Calculated properties

* tetragonal BaPtSi3 (I4mm, #107): r2SCAN+SOC formation energy per atom -0.64 eV per atom
* orthorhombic Ge3N2O3 (Cmcm, #63): MACE-MPA-0 (machine-learned potential) formation energy per atom -0.93 eV per atom
* triclinic LiCaBO3 (P-1, #2): r²SCAN formation energy per atom -2.86 eV per atom
* tetragonal Mo2PtRh (I4/mmm, #139): r²SCAN formation energy per atom -0.26 eV per atom